Calculated properties

tetragonal BeZn₃O₄ in I4̄2m, at 5 GPa by PBEsol => computed band gap 1.64 eV
Tm2In in P63/mmc by HISS => computed band gap 0.00 eV